DFT-r2SCAN run on a-InGaZnO4 (cooling rate 3 K/ps), Ga atom (bonded to 4 O and 1 H; to 4 O without the defect; 1.95 Å from the defect) at an O vacancy holding one H (charge -1; as H on metal; the missing O was bonded to 3 In; nearest metals In at 1.9 Å, In at 1.9 Å, In at 2.0 Å, Zn at 2.9 Å and Ga at 3.5 Å) (remark: such values missed their lab check; a learned potential made the glass; metals trap two of the electrons, and in HSE06 such forms are almost never as stable as charge +1; includes a lasting rearrangement of the glass) finished: ⁷¹Ga NMR quadrupolar coupling parameter C_Q = 6.0 MHz, asymmetry parameter η of the electric field gradient tensor = 0.39
HSE06 on r2SCAN geometries run on a-InGaZnO (In:Ga:Zn = 1:2:1), Ga atom (bonded to 4 O at 1.81 to 1.90 Å), defect-free, quenched sample 2 (remark: such values missed their lab check; a learned potential made the glass) finished: ⁷¹Ga NMR quadrupolar coupling parameter C_Q = 18.3 MHz
HSE06 on r2SCAN geometries run on amorphous Ga2O3 (a-Ga2O3), Ga atom (bonded to 5 O; 3.53 Å from the defect) at an O vacancy (charge +2; the missing O was bonded to 3 Ga; nearest metals Ga at 2.4 Å, Ga at 2.4 Å, Ga at 3.0 Å, Ga at 3.2 Å and Ga at 3.5 Å) (remark: such values missed their lab check; a learned potential made the glass; includes a lasting rearrangement of the glass) finished: ⁷¹Ga NMR quadrupolar coupling parameter C_Q = -21.6 MHz
HSE06 on r2SCAN geometries run on a-InGaZnO (In:Ga:Zn = 3:2:1), Ga atom (bonded to 4 O; 2.88 Å from the defect) at an O vacancy holding two H (charge +2; as one H on metal and a hydroxyl; the missing O was bonded to 2 In and 1 Zn; nearest metals In at 1.9 Å, Zn at 2.3 Å, In at 2.6 Å, Ga at 2.9 Å and Ga at 3.3 Å) (remark: such values missed their lab check; a learned potential made the glass) finished: ⁷¹Ga NMR quadrupolar coupling parameter C_Q = -14.8 MHz